polar orthorhombic (Pca21) HfO2 with La on 6.25% of the cation sites and compensating vacancies on 1.56% of the O sites, (001) epitaxial film, biaxial strain of -1%, alloy modelled by one Hf30La2O63 SQS, spatially uniform switching where the spacer layers turn polar and the polar layers turn into spacers
functional: r²SCAN+rVV10
volume per cation site (at the transition state): 33.33 Å³
computed band gap (at the transition state): 4.20 eV

cation-codoped polar orthorhombic Hf0.5Zr0.5O2 containing Sc (9.38% of cation sites) and V (9.38% of cation sites), fully relaxed, one Hf13Zr13Sc3V3O64 SQS, uniform shift-across (SA) switching path through Pbcm, O passing through the cation planes
functional: GGA-PBEsol
remark: not checked against measurements
switching barrier: 114.2 meV per formula unit
energy of the reversed state relative to the start, with the dopants left in place: 3.7 meV per formula unit
spontaneous polarization (half the charge switched along c): 76.3 μC/cm²

hydrogen-free silicon oxycarbide glass with 9 atomic percent carbon (simulated as Si42C10O64), reaction Si-O + H2S → Si-SH + H-O of one molecule with one Si-O bond, product, one typical site with d(Si–O) = 1.67 Å and ∠Si–O–Si = 131° before reaction, attacked Si bound to 3 O + 1 C, leaving O to 2 Si
functional: r²SCAN+rVV10
remark: the glass is a bond-switching model
distance from the attacked Si to the leaving O: 4.25 Å
distance from the attacked Si to the molecule's S: 2.07 Å
distance from the molecule's S to the transferred H: 2.42 Å
distance from the leaving O to the transferred H: 0.97 Å

a-InGaZnO4 model prepared by cooling at 3 K/ps, Zn atom (neighbours O at 1.93, 2.02, 2.04 and 2.25 Å; H at 1.82 Å; nearest metal In at 2.80 Å; 1.82 Å from the defect) at an O vacancy with one H 2.2 Å away (charge -1; as H on metal; the missing O was bonded to 1 In, 1 Ga and 2 Zn; the metals nearest to the vacant site are Ga at 1.7 Å, Zn at 1.8 Å, Zn at 2.3 Å, In at 2.4 Å and Zn at 2.9 Å)
functional: HSE06 on r²SCAN geometries
remark: such values missed their lab check; a learned potential made the glass; metals trap two of the electrons, and in HSE06 such forms are almost never as stable as charge +1
quadrupole coupling C_Q of ⁶⁷Zn: -19.5 MHz
field-gradient asymmetry η: 0.18